Calculated properties

With LDA on r2SCAN+rVV10 geometries, we obtain for a shorted capacitor of monoclinic (P21/c) Hf0.5Zr0.5O2 (001) between Ni(001) electrodes (8 cation planes thick, ordered alloy, clamped to the polar phase's lattice, twofold axis a along the polar phase's long axis, fcc Ni strained to fit the film, abrupt single-domain model) (remark: not checked against measurements) a total energy referenced to the corresponding polar-phase capacitor of -52 meV per formula unit and an energy relative to the polar capacitor attributable to the two interfaces plus the field of -0.11 J/m^2.
With PBEsol on r2SCAN+rVV10 geometries, we obtain for a zero-bias (short-circuit) capacitor with Pt(110) contacts on both sides of a P21/c ZrO2(001) layer (thickness 8 cation planes, lattice fixed to that of the polar phase, twofold (a) axis along the long axis of the polar phase, fcc Pt electrodes matched to the film, abrupt single-domain) (remark: not checked against measurements; the electrode is strained by up to 5.3%; an electrode reconstructed; an electrode reconstructed in the reference capacitor) a total energy referenced to the corresponding polar-phase capacitor of -31 meV per formula unit and an energy relative to the polar capacitor attributable to the two interfaces plus the field of 0.14 J/m^2.